| crystal | symmetry | case | functional | remark | refractive index | birefringence | observed |
|---|---|---|---|---|---|---|---|
| rock-salt KCl | Fm-3m | - | DFT-LDA | of the electrons alone, at long wavelengths | 1.58 | 0.000 | refractive index 1.45 (at 10600 nm) |
| Cu3CdTi4O12 | No. 204 | on the r2SCAN+D3 structure | HSE | on the structure from r²SCAN+D3, of the electrons alone, at long wavelengths | 2.45 | 0.000 | - |
| rock-salt CaSe | Fm-3m | - | GGA-PBE | of the electrons alone, at long wavelengths | 2.37 | 0.000 | refractive index 2.274 (B1, at 589 nm) |
| rock-salt lithium bromide | No. 225 | on the r2SCAN structure | r2SCAN with independent particles and G0W0's gap, at long wavelengths | - | 1.73 | 0.000 | refractive index 1.784 (cubic, at 589 nm) |
| monoclinic lanthanum phosphate | - | on the r2SCAN structure | r2SCAN with independent particles and HSE06's gap, at long wavelengths | - | 1.74 | 0.0383 | refractive index 1.84 (monazite, at 589 nm, greatest principal value) |
| alpha-dibismuth trimolybdenum dodecaoxide | - | - | GGA-PBE | it relaxed far from the starting structure; of the electrons alone, at long wavelengths | 2.25 | 0.119 | - |
| distorted inverse spinel lithium copper vanadate | - | on the r2SCAN+D4 structure | HSE | on the structure from r²SCAN+D4, of the electrons alone, at long wavelengths | 2.06 | 0.211 | - |
| LiMgVO4 | No. 63 | - | r²SCAN | of the electrons alone, at long wavelengths | 1.85 | 0.0211 | - |
| Sr5Nb4O15 | P-3c1 | - | RPBE | of the electrons alone, at long wavelengths | 2.18 | 0.155 | - |
| calcite (calcium carbonate) | - | - | DFT-LDA | of the electrons alone, at long wavelengths | 1.69 | 0.194 | refractive index 1.6 (powder, chalk), size of the birefringence 0.172 (chalk pigment) |
| BiMn2O5 | Pbam | - | BLYP | of the electrons alone, at long wavelengths | 3.12 | 0.140 | - |
| PbF2 | Fm-3m | on the r2SCAN structure | r2SCAN with independent particles and r2SCAN's gap, at 589 nm | - | 1.90 | 0.000 | refractive index 1.755 (fluorite, single crystal, at 700 nm) |
| NaCl-type strontium sulfide | - | on the r2SCAN+rVV10 structure | r2SCAN+rVV10 with independent particles and HSE06's gap, at 589 nm | - | 2.15 | 0.000 | refractive index 2.107 (at 589 nm, 298 K) |
| tetragonal KN3 | I4/mcm | on the r2SCAN structure | r2SCAN with independent particles and G0W0's gap, at 589 nm | - | 1.64 | 0.340 | size of the birefringence 0.14 (at 589 nm, approximate value) |
| cubic cadmium fluoride | - | - | RPBE | of the electrons alone, at long wavelengths | 1.68 | 0.000 | refractive index 1.56 (at 589 nm, 298 K) |
| strontium thiogallate | No. 70 | on the r2SCAN+D4 structure | r²SCAN | of the electrons alone, at long wavelengths | 2.21 | 0.217 | - |
| rock-salt BaO | Fm-3m | - | revPBE | of the electrons alone, at long wavelengths | 2.03 | 0.000 | refractive index 1.98 (rock-salt, at 589 nm) |
| B1 lead telluride | - | - | r2SCAN+rVV10 | of the electrons alone, at long wavelengths | 4.82 | 0.000 | refractive index 5.66 (at 10000 nm, 300 K) |
| Y3Ga5O12 | Ia-3d | - | r2SCAN+D3 | of the electrons alone, at long wavelengths | 1.96 | 0.000 | refractive index 1.93 (single crystal, at 633 nm) |
| potassium chromate | No. 62 | - | r2SCAN+D3 | of the electrons alone, at long wavelengths | 1.65 | 0.0180 | refractive index 1.722 (tarapacaite, α, orthorhombic, single crystal, at 589 nm) |
| zinc-blende ZnS | No. 216 | - | HSE | of the electrons alone, at long wavelengths | 2.27 | 0.000 | refractive index 2.36 (zincblende, single crystal, n0); ZnS (wurtzite, P63mc): size of the birefringence 0.02 |
| NaI | Fm-3m | on the r2SCAN+rVV10 structure | r2SCAN with spin-orbit coupling, by independent particles and with the shift to HSE06's gap, at 589 nm | - | 1.90 | 0.000 | refractive index 1.7745 (at 589 nm, 298 K) |
| Bi4O3(BO3)2 | P21/c | - | PBE+D3 | of the electrons alone, at long wavelengths | 2.35 | 0.0451 | - |
| body-centered tetragonal niobium dioxide | No. 88 | - | GGA-PBE | of the electrons alone, at long wavelengths | 3.58 | 0.276 | - |